Formula  Space group  Case  Functional  Magnetic moment of Cr at the transition state [μB]
hexagonal NbSi2  #180  vacancy-mediated Cr diffusion, on Nb's site, paired with a vacancy of Nb  PBEsol on r2SCAN geometries  0